First-principles data

Crystal, Symmetry, Method, Result
cubic La4Ir6O19, I23, r²SCAN shifted to the HSE06 gap, long-wavelength limit of the optical refractive index n_∞ 3.61; high-frequency dielectric constant ε_∞ 13.0; index of refraction n for 589 nm light 1.81; direct absorption edge (α = 1 μm⁻¹) 0.74 eV; computed absorption onset energy minus bandgap 0.00 eV; direct absorption edge (α = 10 μm⁻¹) 0.78 eV
tetragonal La2Pd5Cu2In, P4/mbm, r2SCAN, real part ε_1 of the complex permittivity for 633 nm light -0.77; imaginary part of the dielectric function at 633 nm 23
monoclinic (NH3OH)2TiF6·2H2O, P21/c, r²SCAN+U+rVV10, band gap pressure coefficient -36.6 meV/GPa; computed volume deformation potential of the band gap a_V 0.91 eV; computed derivative of the smallest direct gap with respect to ln V 0.93 eV; bulk modulus −V(∂P/∂V) 24.8 GPa
orthorhombic ScMgZr6, Amm2, r2SCAN, real part ε_1 of the complex permittivity for 633 nm light -0.85; imaginary part of the dielectric function at 633 nm 24
fcc ErH3, -, r2SCAN, real part ε_1 of the complex permittivity for 633 nm light 10; imaginary part of the dielectric function at 633 nm 14
monoclinic Mn5Al, C2/m, r2SCAN, average volume per atom 14.4 Å³ per atom
monoclinic La4ReBr5, C2/m, HSE06, computed energy gap 0.00 eV
tetragonal C4H6AgN3, I-42d, r²SCAN+rVV10, V_zz(Ag) 22.6 ×10²¹ V/m²; electric field gradient asymmetry η at the silver nucleus 0.60
monoclinic Sr4GaBi, C2/c, r2SCAN, average volume per atom 40.3 Å³ per atom
monoclinic Al2(AsO4)(OH)3, C2/m, r2SCAN, mean atoms-in-molecules (AIM) charge on Al 2.60 e; mean atoms-in-molecules (AIM) charge on H 0.63 e; mean atoms-in-molecules (AIM) charge on As 2.94 e; mean atoms-in-molecules (AIM) charge on O -1.44 e
tetragonal ZrNbAl6, P4/mmm, r2SCAN, unsigned quadrupole coupling constant (QCC) of Nb 70.8 MHz; highest nuclear quadrupole resonance frequency of niobium 11.8 MHz
K3VSi2O7, Cmcm, r²SCAN+U, electron effective mass m* 3.60 mₑ
BaSm2Se4, Pnma, r²SCAN+rVV10, electron effective mass m* 0.51 mₑ
monoclinic C6H18Cl2N6Pt, P21/c, r²SCAN+rVV10, Pt 5d PDOS per atom integrated over occupied states 8.5; normalized first moment of the occupied Pt 5d projected density of states about the VBM -1.93 eV; C 2p PDOS per atom integrated over occupied states 2.7; normalized first moment of the occupied C 2p projected density of states about the VBM -6.20 eV; N 2p PDOS per atom integrated over occupied states 3.7; normalized first moment of the occupied N 2p projected density of states about the VBM -5.43 eV
orthorhombic NbVAu, Fmm2, r2SCAN, DOS at E_F with SOC 0.64 per eV per atom
cubic Zr2MoIr, Fm-3m, r2SCAN, average volume per atom 17.9 Å³ per atom